Computed values

[r²SCAN] Y2Ga7 [No. 164]: shear modulus = 32 GPa, Young's modulus = 86 GPa
[r²SCAN] RbOCN [No. 46]: shear modulus = 11 GPa, Young's modulus = 29 GPa
[r²SCAN] delta′-LiAl3 [Pm-3m]: shear modulus = 50 GPa, Young's modulus = 120 GPa
[r²SCAN] Ag7Sn [Fm-3m]: shear modulus = 28 GPa, Young's modulus = 76 GPa
[r²SCAN] half-Heusler YPdBi: shear modulus = 42 GPa, Young's modulus = 109 GPa
[r²SCAN+rVV10] zinc-blende GaBi [F-43m]: shear modulus = 24 GPa, Young's modulus = 61 GPa
[r²SCAN] LuBi3O6 [No. 148]: shear modulus = 35 GPa, Young's modulus = 87 GPa
[r²SCAN] ZrNiGa [No. 189]: shear modulus = 84 GPa, Young's modulus = 214 GPa
[r²SCAN] MoCoP2 [No. 194]: shear modulus = 131 GPa, Young's modulus = 328 GPa
[r²SCAN] CaGa2Sb2O7 [R32]: shear modulus = 22 GPa, Young's modulus = 59 GPa
[r²SCAN] MgZr4O9 [C2/m]: shear modulus = 75 GPa, Young's modulus = 197 GPa
[r²SCAN+rVV10] Cd2TeSe [P-4m2]: shear modulus = 14 GPa, Young's modulus = 38 GPa
[r²SCAN] Hf2TiN3 [No. 164]: shear modulus = 175 GPa, Young's modulus = 433 GPa
[r²SCAN] Hf3Rh2In3 [No. 189]: shear modulus = 63 GPa, Young's modulus = 162 GPa
[r²SCAN] Zr5N2 [C2/c]: shear modulus = 74 GPa, Young's modulus = 192 GPa
[r²SCAN] BaTaO3 [No. 221]: shear modulus = 101 GPa, Young's modulus = 258 GPa